rev-vdW-DF2 predicts that the band of the antisymmetric deformation of CH3 bonded to Si (6 modes per cell) at the reacting site after the step SiMe3(NMe2) → SiMe3* + NMe2* on bare α-quartz SiO2(0001), closed by siloxane bridges (1.4 nm² cell) (remark: such values missed their lab check in r2SCAN+rVV10; the product may have lower forms) has an intensity-weighted band center in the harmonic approximation of 1409 cm-1.